Simulation summary

## FeCoN (100) surface [Pmn2<sub>1</sub>], thickness t = 5.6 Å
PBE results
net magnetization: 0.81 μB per atom

## Lu<sub>2</sub>LaYB<sub>16</sub> [Pm]
LDA results
remark: doubtful: it includes the strain energy of another functional's geometry
formation energy from the elements: -0.58 eV atom⁻¹

## Na<sub>2</sub>Te, thin (110)-oriented layer, about 8 Å thick, with potassium in place of the outermost sodium
PBE results
mean NN distance: 3.223 Å
height difference Δz between the highest and lowest atoms: 5.909 Å
distance from a substituted site to the nearest host atom in the film: 3.236 Å

## ScAuGe (100) surface [P4/nmm], thickness t = 4.8 Å
PBEsol results
N(E) within ~0.2 eV of E<sub>F</sub>: 0.660 states/eV per atom

## Ta<sub>3</sub>Nb<sub>3</sub>As<sub>5</sub>P [Cm]
PBEsol results
volume: 16.8 Å^3/atom

## YCN [C2/m]
r2SCAN results
calculated minimum vertical band gap: 1.435 eV

## Hf8N5 [P-4m2]
r2SCAN results
N(E) within ~0.4 eV of E<sub>F</sub>: 0.431 states/eV per atom

## RbLuOS (11-20) surface [R3m], thickness t = 3.7 Å
r2SCAN results
remark: doubtful: it includes the strain energy of another functional's geometry
surface formation energy: 0.34 J/m2